- manganese bismuth selenide (C2/m, No. 12), at 300 K: r2SCAN+rVV10 cubic anharmonic force as a percentage of the harmonic force at classical thermal displacements 21, Γ_4ph as a percentage of Γ_total for heat-carrying phonons 9, percentage of lattice thermal conductivity from wave-like tunnelling 20
- melilite-type ZnBa2Ge2OS6, mobile holes (h⁺): HSE06 with spin–orbit coupling Seebeck coefficient at 600 K and a carrier concentration of 1e+18 cm⁻³ 766 μV/K, Seebeck coefficient at 600 K and a carrier concentration of 1e+19 cm⁻³ 568 μV/K, Seebeck coefficient at 600 K and a carrier concentration of 1e+20 cm⁻³ 369 μV/K, Seebeck coefficient at 600 K and a carrier concentration of 1e+21 cm⁻³ 171 μV/K